crystal, space group, system, theory, remark, result
AlIn4P3Sb2, #44, -, r²SCAN, -, volume 27.8 Å³/atom
HfTi2NbN4, Cmmm, "S substituting for N (next to 2 Hf, 2 Nb and 2 Ti), 1 in 16", r²SCAN, -, density of states within about 0.4 eV of the Fermi level 0.362 states/eV per atom
L12 VIr3, -, "iron substituting for vanadium, 1 in 8", r²SCAN, -, density of states within about 0.4 eV of the Fermi level 0.581 states/eV per atom; spin polarisation near the Fermi level 6.22 %; net spin moment of the cell 4.478 μB; largest spin moment on one atom 3.429 μB
MgHg2Se3(1 0 0) surface, #44, 10.8 Å film, EV93, -, ionization energy 5.29 eV
ZrPtSi(10-10) surface, #189, 9.5 Å film, N12, doubtful: it includes the strain energy of another functional's geometry, surface energy 2.38 J/m2
tetragonal ZrOS, P4/nmm, "neutral O vacancy, 24-atom cell, from the pure elements", MS-B86bl, doubtful: it includes the strain energy of another functional's geometry, formation energy 4.25 eV
Sn2GeTe4, #2, -, r²SCAN, -, density of states within about 0.4 eV of the Fermi level 0.368 states/eV per atom
PbCd5S6, #6, "phosphorus substituting for sulfur (site 1 of 6), 1 in 12", r²SCAN, -, calculated widest gap near the Fermi level 1.124 eV; calculated gap between filled and empty levels 0.000 eV
Mg4NbRh5, #123, -, r²SCAN, -, volume 15.1 Å³/atom
Ba2NbN3, #15, "neutral nitrogen vacancy (site 4 of 4), 24-atom cell", r²SCAN, -, mean outward shift of the defect site's first shell of neighbours 0.113 Å; largest shift of a host atom 0.188 Å
Cs2CuMnCl6, #139, "neutral cesium vacancy, 30-atom cell", r²SCAN, -, net spin moment of the cell 11 μB; largest spin moment on one atom 3.975 μB
BaMg3Ga2(1 0 0) surface, #12, 7.7 Å film, GGA-PBEsol, -, surface energy 0.71 J/m2
Y4GaN3, #194, "neutral gallium antisite on the yttrium site (6-fold site), 48-atom cell", DFT-LDA, -, density of states within about 0.4 eV of the Fermi level 0.322 states/eV per atom
La2Sc(10-10) surface, #155, 5.3 Å film, BEEF-vdW, -, work function 3.21 eV
CdIn2S2Se2, C2, "Pb substituting for In (site 1 of 2), 1 in 10", PET-OMat-S (machine-learned potential), -, substitution energy 1.35 eV
Ta4VMo, -, "(110) thin film, about 9 Å thick, with Cr for the outermost V", HSE, -, density of states within about 0.2 eV of the Fermi level 0.719 states/eV per atom